Within r2SCAN+rVV10, the reaction Ru(EtCp)2 → C14H17Ru* + H* (by C-H scission; Ru(EtCp)2 = bis(ethylcyclopentadienyl)ruthenium) at a full inhibitor layer of methanethiol (bound by MeSH → CH3S* + ½ H2; 6.3 per nm²), less one molecule per cell, on clean Ru(0001) surface (cell footprint 1.57 nm²) is found to have a Bader charge of the reacting Ru atom at the transition state of 0.15 e, a Bader charge of the reacting C atom at the transition state of -0.23 e and a Bader charge of the reacting H atom at the transition state of -0.05 e.